With r²SCAN+rVV10, we obtain for the band of the symmetric C-H stretch of CH3 bonded to N (5 modes per cell) at the reacting site after the step O-H* + Hf(NMe2)4 → O-Hf(NMe2)3* + HNMe2 on AlN(10-10) surface with each top-layer Al capped by one OH and each top-layer N by one H (0.9 nm² cell) (remark: not checked against measurements; noisy force constants; the product may have lower forms) a surface-normal component of the infrared intensity per cell of 94 km/mol.

With DFT-r2SCAN, we obtain for an O atom (bonded to 2 Ga and 1 Zn; 2.48 Å from the defect) at an O vacancy holding two H (charge 0; as two H on metals; the missing O was bonded to 2 In, 1 Ga and 1 Zn; nearest metals Zn at 2.1 Å, In at 2.2 Å, Ga at 2.3 Å, In at 2.4 Å and In at 3.3 Å) in a-InGaZnO (In:Ga:Zn = 1:2:1) (remark: such values missed their lab check; a learned potential made the glass) a C_Q(¹⁷O) of 4.14 MHz and a quadrupole asymmetry parameter η of 0.85.

Calculations on Ni(CH3N(CH3)CH2CHN(CH3)CH3)* → Ni* + CH3N(CH3)CH2CHN(CH3)CH3* on the Al-terminated NiAl(100) surface with r²SCAN+rVV10//rev-vdW-DF2 (remark: this method puts whole depositions too far uphill) yield a reaction energy relative to isolated adsorbed species, without coadsorbate interactions of 0.12 eV.

Calculations on an O atom (of a hydroxyl; neighbours Zn at 2.06 Å (which has 4 O), Zn at 2.31 Å (5 O), In at 2.42 Å (6 O); H at 0.971 Å; 0.97 Å from the defect) at an O vacancy holding two H (charge +2; as one H on metal and a hydroxyl; the missing O was bonded to 4 Zn; nearest metals Zn at 1.9 Å, Zn at 1.9 Å, Zn at 2.0 Å, Zn at 2.0 Å and Ga at 3.6 Å) in a-InGaZnO (In:Ga:Zn = 5:1:6) with DFT-r2SCAN (remark: not checked against measurements; a learned potential made the glass; without the cell's charged background, about 0.2 eV higher per unit of positive charge; with the core hole its sign may differ) yield an initial-state oxygen 1s core-electron binding energy minus its mean value in the film without defects of 0.77 eV and an initial-state contribution to the O 1s binding energy shift, referenced to the same atom with no defect present of 1.39 eV.

With LAK on r²SCAN geometries, we obtain for an O atom (bonded to 1 In, 1 Ga and 1 Zn; 2.58 Å from the defect) at interstitial H (charge -1; as a hydroxyl; nearest metals Ga at 2.3 Å, Zn at 2.4 Å, Zn at 2.5 Å, Zn at 2.6 Å and In at 2.6 Å) in InGaZnO4 (amorphous, quench rate = 3 K/ps) (remark: such values missed their lab check; a learned potential made the glass; it may ionize in a larger cell; metals trap two of the electrons, and in HSE06 such forms are almost never as stable as charge +1) a C_Q(¹⁷O) of 4.80 MHz.

With DFT-r2SCAN, we obtain for a Si dangling bond (backed by two Si and one O) with B in place of the Si near the interface of HfO2/SiO2 on Si(001) (0.5 Å into the Si from interface 4, the lower (001) face of Si against SiO2) (remark: one site in one model; shallow levels aren't counted) a thermodynamically stable charge state across the entire band gap of Si of 0.00 e.

Calculations on the C_O-Y_Zr associate in monoclinic O2Zr in P21/c (charge -1, at a 4-fold site of O, C1 symmetry, local vibrational mode: the only one, an asymmetric Zr-C-Zr stretch) with DFT-r2SCAN (remark: may lie within the host's longitudinal optical band) yield a mode kinetic energy fraction on the defect C of 0.74 and a kinetic energy fraction of the mode localized on a Zr neighbor at 2.09 Å from the defect C of 0.03.

Calculations on the point defect I_Te in BiSbTe3 in P2/m (an ordered alloy, on the 2n site with 1 Sb + 2 Bi neighbours at a mean 3.04 Å) with DD-RSH-CAM yield a shortest I–Bi bond length, q = +1 of 3.24 Å and an I dopant offset from the lattice site at q = +1 of 0.04 Å.

With DFT-HSE06, we obtain for the point defect Cr_La in hexagonal La2O3 (charge +1, spin 1, about C3v symmetry, nucleus: La with 7 O at 2.36 to 2.67 Å, 3.98 Å from the atom with the most spin, mean of 6 alike) (remark: hardly checked against measurements for such a metal; the isotropic part lacks core polarization) a ¹³⁹La Fermi contact hyperfine coupling of -0.87 MHz and an anisotropic HF constant b of ¹³⁹La (defined by A∥ = a + 2b) of -0.33 MHz.

Calculations on the recoil ejection of HfF from the surface of rearranged form of amorphous HfO2 with F, then modified (O replaced by 2 F: 3.3 per nm²) (kick along the outward normal to the group HfF as a whole, which has 6 Hf-F bonds to the surface and whose Hf lies 1.82 Å below the highest atom, 1.19 nm² cell at 0 K, one trajectory after a recoil of 15.9 eV) with r²SCAN molecular dynamics (remark: may be off, as the trajectory didn't conserve energy well; a learned potential made the glass) yield an angle between the HfF5 velocity and the surface normal at the moment of escape of 17 deg, a surface-parallel component of the HfF5 translational energy at escape of 0.40 eV, an internal (rotational + vibrational) kinetic energy of the ejected HfF5 as it comes clear of 1.36 eV, a kinetic energy E_k of the slab as the HfF5 comes free of the surface of 1.64 eV and a maximum atomic displacement in the slab as the HfF5 clears the surface of 1.85 Å.

Calculations on Mg/Ta co-substituted Pca2₁ ZrO2 (Mg on 6.25% of cation sites, Ta on 12.5% of cation sites) (stress-free, one quasi-random Zr26Ta4Mg2O64 cell, uniform polarization reversal with the polar and spacer layers swapping roles) with DFT-r2SCAN (remark: not checked against measurements) yield a ΔE(reversed − initial), same dopant site occupancy of 0.1 meV per formula unit and a c-axis spontaneous polarization, half the polarization change on switching of 49.6 μC/cm².

With PBEsol ΔSCF on HSE06 geometries, we obtain for an N atom (bonded to 1 N at 1.26 Å and 2 Ga at 2.02 to 2.08 Å; 1.6 Å from the defect's centre; 5.7 Å into the GaN from the interface at the N face (000-1) of GaN) at a Ga vacancy (charge +3; 4.2 Å into the GaN from the interface at the N face (000-1) of GaN) in a stack of Al2O3 on GaN(0001) (remark: atoms' shifts narrowly missed their lab check; one small model of the interface; the glass has partly ordered; atoms move off their sites; not converged with the cell's size) a N 1s binding energy minus its average over interior sites of the GaN without the defect of 2.29 eV and a N 1s ΔBE (initial-state part, ref. mean BE inside GaN without the defect) of 2.52 eV.

With ωB97M-V//r²SCAN+rVV10, we obtain for the etch reaction GaF3(s) + NH3(g) → GaF2(NH2)(g) + HF(g) of GaF3 in its bulk form in R-3c (remark: only r2SCAN+rVV10 has a lab check's verdict) an overall reaction energy per removed atom of 2.97 eV.

Calculations on a parallel bilayer of CdI2-type CaCl2 sliding from AbC AbC to AbC BcA stacking (sites lettered from the bottom, anions in capitals) with r²SCAN+rVV10 yield an a (fixed at the monolayer value) of 4.075 Å.

With LAK on r²SCAN+rVV10 geometries, we obtain for 2H-stacked MoSe2 (P63/mmc) in which zirconium substitutes for 4.17% of the molybdenum atoms (impurity density 6.7×10²⁰ cm⁻³) (bulk layered crystal, periodic array of neutral dopants, at the undoped r2SCAN+rVV10 lattice, no spin-orbit coupling) (remark: the same calculation in HSE06 missed its lab check) a calculated ΔE_g on doping (host-like band edges) of -0.078 eV.

Calculations on V_Al near the interfaces of SiO2 on polar-terminated Al0.25Ga0.75N (3.9 Å into the Al0.25Ga0.75N from interface 2, the N face, (000-1), of Al0.25Ga0.75N against SiO2, at a site bonded to 4 N, Fermi level at the VBM of Al0.25Ga0.75N, against fcc Al) with DFT-HSE06 (remark: one site in one model; the defect moves or rebonds away from this site; not converged with the cell's size; a hybrid's energy for a metal is a doubtful reference; not checked against measurements) yield a formation energy of the +4 charge state of 6.39 eV, a formation energy of the +3 charge state of 6.41 eV and a formation energy of the +2 charge state of 7.63 eV.